ordered InBr0.8I0.2 in No. 12 was studied in SCAN (remark: doubtful), where its CBM effective mass equals 0.29 mₑ.
Within DFT (PBEsol), hexagonal diamond Si in P63/mmc (remark: doubtful: the gap is so narrow that the bands may be inverted) is found to have a CBM effective mass of 0.27 mₑ. Measurements on Si (phase not stated) find an electron mass of 0.19 m_e (lowest value of the anisotropic mass).
Na5CuO2Te in No. 123 (strained +3.6% in shear between [100] and [001]) was studied in r2SCAN meta-GGA (remark: doubtful: the cell may not be fully relaxed), where its CBM effective mass equals 0.62 mₑ.
Within SCAN+rVV10, IrSeF in P3m1 (remark: doubtful) is found to have a CBM effective mass of 1.62 mₑ.
Within r2SCAN meta-GGA, CdHgZn6Te8 in Cm (-3% uniaxial strain along [010]) is found to have a CBM effective mass of 0.10 mₑ.
barium orthovanadate in No. 166 (under biaxial strain of +2% in the (0001) plane, other dimensions fixed) was studied in r2SCAN meta-GGA, where its CBM effective mass equals 2.15 mₑ.
wurtzite magnesium telluride in No. 186 (strained +3.6% in shear between [1-100] and [11-20]) was studied in r2SCAN meta-GGA, where its CBM effective mass equals 0.19 mₑ.
Within r2SCAN meta-GGA, CsSnF3 in R3c (on the lattice of CsPbF3) is found to have a CBM effective mass of 0.90 mₑ.
Within optB88-vdW, dolomite CaMgC2O6 in No. 148 is found to have a CBM effective mass of 2.06 mₑ.
Within HSE06+D3(BJ), As4Se2S3 in No. 15 is found to have a CBM effective mass of 0.51 mₑ.
Within HSE06+D3, CI2Se4 in Pna21 (at 6 GPa) is found to have a CBM effective mass of 0.33 mₑ.
lithium trisilicate in No. 57 ([100] axis strained uniaxially by +0.8%) was studied in DFT (PBEsol), where its CBM effective mass equals 0.55 mₑ.